DFT results

Formula & Symmetry & Case & Theory & Result & experiment \\
\hline
Ti5Ir3 & P4/mmm & substitutional ruthenium on the iridium site (site 2 of 2), 1 in 12 & r2SCAN & length of lattice vector a 3.065 angstrom; cell length c 12.87 angstrom; avg. dopant–NN distance (8 neighbors) 2.668 angstrom; relative change in volume per atom -0.234 % & - \\
B4PAs2Sb & R3m & - & r2SCAN & length of lattice vector a 3.426 angstrom; cell length c 33.65 angstrom; mass density 5.037 g/cm³; mean distance to the closest neighbouring atom 2.052 angstrom; smallest interatomic separation 1.930 angstrom & - \\
Sr2P2O7 & C2/m & - & HSE06 & length of lattice vector a 7.165 angstrom; cell parameter along the b axis 9.626 angstrom; cell length c 4.792 angstrom; mass density 3.561 g/cm³; mean distance to the closest neighbouring atom 1.701 angstrom; ∠(a, c) of the conventional cell 99.78 ° & Sr2P2O7 (α, Pna21): density = 3.65 g/cm³ (X-ray) \\
Ba5Pt2In & Fmmm & Cd substituting for In, 1 in 4 & PBEsol & length of lattice vector a 11.98 angstrom; cell parameter along the b axis 12.01 angstrom; cell length c 15.75 angstrom; avg. dopant–NN distance (10 neighbors) 3.726 angstrom; relative change in volume per atom 0.026 % & - \\
24R-silicon carbide & R3m & substitutional selenium on the carbon site (site 7 of 8), 3.12% Se & r2SCAN & length of lattice vector a 3.100 angstrom; cell length c 60.92 angstrom; avg. dopant–NN distance (4 neighbors) 2.310 angstrom; relative change in volume per atom 2.240 % & - \\
Ti2Pt3Pd3 & P63/mmc & - & r2SCAN & length of lattice vector a 5.524 angstrom; cell length c 9.018 angstrom & - \\
BaAuZn2Si & I4mm & - & r2SCAN & length of lattice vector a 4.421 angstrom; cell length c 10.95 angstrom & - \\
Y4ZnGa3 & Pmm2 & - & r2SCAN & length of lattice vector a 4.105 angstrom; cell parameter along the b axis 4.264 angstrom; cell length c 10.93 angstrom & - \\
HfGa2-type TiAl2 & - & substitutional palladium on the titanium site, 1 in 8 & r2SCAN & length of lattice vector a 3.946 angstrom; cell length c 24.09 angstrom; avg. dopant–NN distance (12 neighbors) 2.813 angstrom; relative change in volume per atom -0.456 % & - \\
aluminum monotelluride & C2/m & - & r2SCAN+D3(BJ) & length of lattice vector a 18.00 angstrom; cell parameter along the b axis 4.092 angstrom; cell length c 10.71 angstrom; mass density 4.078 g/cm³; mean distance to the closest neighbouring atom 2.603 angstrom; ∠(a, c) of the conventional cell 106.7 ° & - \\
TiNbVIr & F-43m & - & r2SCAN & length of lattice vector a 6.203 angstrom; mass density 10.68 g/cm³; mean distance to the closest neighbouring atom 2.686 angstrom; smallest interatomic separation 2.686 angstrom & - \\
La4SnAsS2 & P2/m & - & r2SCAN & length of lattice vector a 7.497 angstrom; cell parameter along the b axis 4.378 angstrom; cell length c 7.589 angstrom & - \\
BaPtTe & P63/mmc & substitutional copper on the platinum site, 1 in 8 & r2SCAN & length of lattice vector a 4.653 angstrom; cell length c 9.351 angstrom; avg. dopant–NN distance (3 neighbors) 2.630 angstrom; relative change in volume per atom -0.007 % & - \\
Sr2Cu & I4/mcm & - & r2SCAN & length of lattice vector a 7.690 angstrom; cell length c 7.213 angstrom; mass density 3.718 g/cm³; mean distance to the closest neighbouring atom 3.336 angstrom; smallest interatomic separation 3.336 angstrom & - \\
Ag3VSe4 & Pmn21 & substitutional titanium on the vanadium site, 1 in 4 & r2SCAN & length of lattice vector a 8.043 angstrom; cell parameter along the b axis 7.153 angstrom; cell length c 7.048 angstrom; avg. dopant–NN distance (4 neighbors) 2.398 angstrom; relative change in volume per atom 0.214 % & - \\
Mn3Sn & P63/mmc & - & PBEsol & length of lattice vector a 5.368 angstrom; cell length c 4.248 angstrom; mass density 8.883 g/cm³; mean distance to the closest neighbouring atom 2.495 angstrom; Mn–neighbour distance averaged over the 12 closest atoms 2.644 angstrom & - \\
lacunar spinel Ti4GaS8 & - & substitutional bromine on the sulfur site (3-fold site), 3.12% Br & r2SCAN & length of lattice vector a 9.974 angstrom; avg. dopant–NN distance (3 neighbors) 2.587 angstrom; relative change in volume per atom 0.153 % & - \\
ScPdGa4 & P21/m & substitutional zinc on the gallium site (5-fold site), 1 in 16 & r2SCAN & length of lattice vector a 4.103 angstrom; cell parameter along the b axis 6.650 angstrom; cell length c 7.747 angstrom; avg. dopant–NN distance (5 neighbors) 2.599 angstrom; relative change in volume per atom -0.271 % & - \\
PdPtSi & P4/nmm & - & PBEsol & length of lattice vector a 3.782 angstrom; cell length c 6.196 angstrom; mass density 12.35 g/cm³; mean distance to the closest neighbouring atom 2.345 angstrom; Si–neighbour distance averaged over the 9 closest atoms 2.583 angstrom & - \\
Ru4Zn2SnGe & P4/mmm & substitutional lead on the tin site, 1 in 4 & r2SCAN & length of lattice vector a 4.300 angstrom; cell length c 6.154 angstrom; avg. dopant–NN distance (14 neighbors) 2.868 angstrom; relative change in volume per atom 0.683 % & - \\
MnFe3 & P63/mmc & substitutional chromium on the iron site, 1 in 18 & PBEsol & length of lattice vector a 4.882 angstrom; cell length c 3.876 angstrom; avg. dopant–NN distance (12 neighbors) 2.430 angstrom; relative change in volume per atom -0.016 % & - \\
Tl3ClBr2 & C2/m & substitutional sulfur on the chlorine site, 1 in 5 & r2SCAN & length of lattice vector a 8.019 angstrom; cell parameter along the b axis 13.91 angstrom; cell length c 4.611 angstrom; avg. dopant–NN distance (6 neighbors) 3.031 angstrom; relative change in volume per atom -2.417 % & - \\
Li2UN2 & P-3m1 & - & PBEsol & length of lattice vector a 3.448 angstrom; cell length c 5.480 angstrom; mass density 8.236 g/cm³; mean distance to the closest neighbouring atom 2.147 angstrom; smallest interatomic separation 2.099 angstrom & - \\
full-Heusler ZrFe2Si & - & - & r2SCAN & length of lattice vector a 5.891 angstrom & - \\
Mn4RuCo3 & Pmmm & substitutional copper on the cobalt site (site 1 of 2), 1 in 12 & r2SCAN & length of lattice vector a 2.881 angstrom; cell parameter along the b axis 4.119 angstrom; cell length c 8.213 angstrom; avg. dopant–NN distance (8 neighbors) 2.534 angstrom; relative change in volume per atom 1.370 % & - \\
Yb2FeS4 & I41/amd & substitutional cobalt on the iron site, 1 in 4 & PBEsol & length of lattice vector a 7.530 angstrom; cell length c 10.65 angstrom; avg. dopant–NN distance (4 neighbors) 2.244 angstrom; relative change in volume per atom -0.693 % & - \\
TiRuAl5 & P4/mmm & substitutional hafnium on the titanium site, 1 in 4 & r2SCAN & length of lattice vector a 4.129 angstrom; cell length c 6.653 angstrom; avg. dopant–NN distance (12 neighbors) 2.892 angstrom; relative change in volume per atom 1.155 % & - \\
La2Ir2Pt2P3 & I-4m2 & - & r2SCAN & length of lattice vector a 4.109 angstrom; cell length c 19.52 angstrom & - \\
TaRuPd2 & P4/mmm & - & r2SCAN & length of lattice vector a 3.827 angstrom; cell length c 4.066 angstrom & - \\
HfTaGaC & P-3m1 & substitutional indium on the gallium site, 1 in 8 & r2SCAN & length of lattice vector a 3.200 angstrom; cell length c 13.81 angstrom; avg. dopant–NN distance (12 neighbors) 3.071 angstrom; relative change in volume per atom 1.203 % & - \\
Mg2TeCl2 & R-3m & substitutional bismuth on the tellurium site, 1 in 7 & r2SCAN+D3(BJ) & length of lattice vector a 3.890 angstrom; cell length c 27.49 angstrom; avg. dopant–NN distance (6 neighbors) 2.899 angstrom; relative change in volume per atom 0.049 % & - \\
Hf2CN & Pmm2 & - & r2SCAN & length of lattice vector a 4.571 angstrom; cell parameter along the b axis 4.572 angstrom; cell length c 9.156 angstrom & - \\